Simulation summary

HSE06 on r2SCAN geometries gives a Zn atom (bonded to 4 O; 3.47 Å from the defect) at an O vacancy (charge 0; the missing O was bonded to 1 Ga and 2 Zn; nearest metals Zn at 1.5 Å, Ga at 1.7 Å, Zn at 1.9 Å, Zn at 3.2 Å and Zn at 3.5 Å) in amorphous InGaZnO4 (cooled at 3 K/ps) (remark: such values missed their lab check; a learned potential made the glass) a nuclear quadrupole coupling constant C_Q of ⁶⁷Zn of 27.2 MHz.
rev-vdW-DF2//r2SCAN+rVV10 predicts that the removal of one surface atom as Ni(g) on initially clean NiAl(110) after adsorption of 13.0 N atoms per nm² (0.92 nm^2 surface supercell) (remark: not checked against measurements; a rebuilt layer, which a real surface needn't reach; an upper bound) has a ΔE$_{removal}$ at the most favorable site found, with any ligands drawn from the surface of 4.94 eV.
PBEsol ΔSCF on HSE06 geometries predicts that an O atom (bonded to 2 Si at 1.61 to 1.68 Å with an angle of 131°; 3.1 Å from the defect's centre; 1.4 Å into the amorphous SiO2 from the interface) at a Si dangling bond (backed by three Si, a centre of the Pb family) (charge -1; 0.7 Å into the Si from the interface) in a stack of SiO2 on Si(001) under 1.5% biaxial tension (remark: atoms' shifts narrowly missed their lab check; one small model of the interface) has a core-level shift (CLS) of O 1s from its mean binding energy inside the pristine (defect-free) amorphous SiO$_{2}$ of -1.50 eV, an initial-state O 1s CLS vs. the mean line of the defect-free a-SiO$_{2}$ interior of -0.59 eV and a screening contribution to the O 1s binding-energy shift with respect to the average inside the a-SiO$_{2}$ without the defect of -0.91 eV.
r2SCAN-D4/SMD//B3LYP-D4 predicts that the aqueous cleavage of the Ge-F bond of Ge(OH)3-F by H2O2 (keeping its O-O bond) (3 additional explicit H₂O, etchant at 1 mol L⁻¹, associative reaction path) (remark: this method missed its lab check; in ωB97M-V/SMD it lies below a neighboring minimum, so is no barrier from that side) has a Gibbs free energy of the second transition state (H transfer) relative to the separated reactants at 25 °C of 9.6 kJ/mol.
r2SCAN+rVV10 gives PCl3 adsorbed on amorphous HfO2 with 6.7 OH per nm² (1.19 nm² cell) (remark: one patch of a glass that a learned potential made) a nearest-neighbour distance from the molecule's Cl to surface Hf of 3.19 Å, a maximum P-Cl bond strain in the molecule on adsorption of 3 % and a net Bader charge of the adsorbed molecule of -0.04 e.
DFT-r2SCAN gives interstitial H in amorphous In-Ga-Zn oxide (In:Ga:Zn = 3:2:1) (charge -1, as a hydroxyl whose O is bonded to Ga at 1.87 Å, In at 2.14 Å, with the next O 1.77 Å from H) (remark: a learned potential made the glass; this method's wavenumbers just missed their lab check) a harmonic O–H stretch wavenumber of 3185 cm⁻¹, a r(O–H) of 0.991 Å and a QTAIM charge of H of 0.61 e.
r2SCAN with HSE06 band edges gives a substitutional Sb impurity at the Si site in quartz (silicon(IV) oxide) (P3$_{2}$21, #154) (at the chemical-potential limit giving the lowest formation energy, Δμ(Sb) = -0.57 eV, Δμ(Si) = -5.13 eV (elemental references)) (remark: not converged with the cell's size; an unsure finite-size correction; not checked against measurements) an E$_{f}$(q = -3, E$_{F}$ = E$_{VBM}$) of 22.92 eV.
PBE0-D3(BJ) gives the gas-phase reaction CoCl2(tmeda) + HF → CoFCl(tmeda) + HCl (tmeda: tetramethylethylenediamine) (remark: not checked against measurements; the saddle lies below the separated products; the barrier from the reactants' complex may be much higher) a ΔH‡ (298 K), one step, relative to separated reactants of 7.5 kJ/mol and an activation entropy at 298 K and 1 bar for a single step, relative to separated reactants of -150 J/(mol K).
ωB97M-V/SMD//B3LYP-D4 predicts that the intermediate formed during Si–O scission of the SiO$_{2}$ model cluster Si(OSiH$_{3}$)(OH)$_{2}$-OH by aqueous H$_{3}$PO$_{4}$ (3 further explicit waters, etchant at 1 mol/L, associative path; at this point: adduct) has a bond order (Wiberg) of the Si–O linkage to the departing fragment of 0.32, an intrinsic atomic orbital partial charge on the central silicon atom of 1.89 e and an intrinsic atomic orbital (IAO) charge of the departing oxygen of -0.70 e.
r2SCAN + Landauer transport predicts that the Σ17 (223)[1-10] symmetric tilt grain boundary in CsCl-type RhAl (remark: this method missed its lab check on pure metals' clean boundaries) has an ASR (area-specific resistance) of 3.09 fΩ m², a mean reflection coefficient for electrons of 56.7 % and an areal Landauer conductance of 0.1831 ×10¹⁵ S/m².
r2SCAN+rVV10 gives SiCl$_{2}$ adsorbate on a clean CoSi$_{2}$(111) substrate ending in a Si/Co/Si trilayer (0.91 intact molecules per nm²) a minimum Si–Si bond length, adsorbate to surface of 2.39 Å, a shortest adsorbate–surface Si–Co distance of 2.19 Å and a largest Si-Cl bond length change upon adsorption of -0.024 Å.
r2SCAN+rVV10 on rescaled r2SCAN geometries predicts that fluorine trapped by the aluminum vacancy in cubic ScAl (Pm-3m, #221) (F with 1 Al and 4 Sc neighbors, incl. Al vacancy formation, μ_F from HF with H$_{2}$ as product, μ_Al from pure Al) (remark: not checked against measurements) has a dissolution energy neglecting zero-point vibrations of -0.27 eV and a ΔE$_{sol}$ (with r2SCAN ZPE correction) of -0.33 eV.
rev-vdW-DF2 with spin-orbit coupling predicts that an AbA BcB-stacked WSe$_{2}$ bilayer at 0° twist (anions in capital letters, lowest plane first, gate-doped equally from both sides, carrier distribution at 300 K, atoms not allowed to move) (remark: not checked against measurements) has a fraction of the added charge held by layer 1 from the bottom with the stack doped to 0.3×10¹³ electrons per cm² of 0.60, a fraction of the added charge held by layer 2 from the bottom with the stack doped to 0.3×10¹³ electrons per cm² of 0.40, a fraction of the added charge held by layer 1 from the bottom with the stack doped to 1×10¹³ electrons per cm² of 0.59, a fraction of the added charge held by layer 2 from the bottom with the stack doped to 1×10¹³ electrons per cm² of 0.41, a fraction of the added charge held by layer 1 from the bottom with the stack doped to 3×10¹³ electrons per cm² of 0.57 and a fraction of the added charge held by layer 2 from the bottom with the stack doped to 3×10¹³ electrons per cm² of 0.43.
harmonic transition-state theory on rev-vdW-DF2 predicts that the elementary step cyclo[CH(O)CH$_{2}$CHCHCHCH$_{2}$CH$_{2}$CH]* → cyclo[CH$_{2}$CH$_{2}$CHCHCH$_{2}$CHCHCH]* + O* on the Cu(111) surface (remark: this method missed its lab check on barriers) has a lg(k$_{fwd}$/s⁻¹) at 200 °C of 4.7, a lg(k$_{fwd}$/s⁻¹) at 300 °C of 6.2, a lg(k$_{fwd}$/s⁻¹) at 400 °C of 7.3 and a log10(k$_{rev}$/s⁻¹) at 300 °C, per site at unit coverages of 3.9.
r2SCAN+rVV10 with PBEsol's Born charges and ε∞ gives rutile-type TiO$_{2}$ with 2 substitutional Dy on the Ti sublattice and 1 vacancy on the O sublattice per 8-formula-unit cell (most stable arrangement identified, unstressed, Imm2 (No. 44), ideal rutile frame with a ≤ b, mechanically clamped monodomain at 0 K) (remark: this method missed its lab check; undoped rutile TiO2 comes out much too soft) a min. principal dielectric constant (static) of 13.9, a median eigenvalue of the static permittivity tensor ε$_{s}$ of 45.2 and a maximum principal static relative permittivity of 46.6.
scalar-relativistic PBE0 gives the tellurium–rhenium neutral-atom pair in isolation (lowest-energy state found, separate α and β spatial orbitals) (remark: unlike r2SCAN's) a net number of unpaired electrons at 0.5 Å of 3, a net number of unpaired electrons at 1.8 Å of 3 and a net number of unpaired electrons at 2 Å of 3.